the reaction Al(hfac)I2* → Al(hfac)I* + I* on Al-terminated θ-CuAl2(001), hfac: hexafluoroacetylacetonate
functional: RPBE//rev-vdW-DF2
remark: this method puts whole depositions too far uphill; an adsorbate has partly split
reaction energy (each species adsorbed separately): -0.14 eV

the reaction COOH* → COH* + O* on Rh(111)
functional: RPBE//rev-vdW-DF2
remark: not checked against measurements
reaction energy (each species adsorbed separately): 0.09 eV

the reaction MoO(HCl)(NH2)Cl2* → MoO(NH2)Cl2* + HCl* on Mo/N-terminated β-Mo2N(001)
functional: r2SCAN+rVV10//rev-vdW-DF2
remark: this method puts whole depositions too far uphill
reaction energy (each species adsorbed separately): -0.05 eV

Ru(0001) precovered with one monolayer of H in threefold fcc hollows, reaction SiMe3(NMe2) → SiMe3* + NMe2* (SiMe3(NMe2) = (dimethylamino)trimethylsilane), 1.01 nm² cell
functional: rev-vdW-DF2//r2SCAN+rVV10
remark: not checked against measurements
reaction energy (from the separated reactants to the adsorbed products): 0.77 eV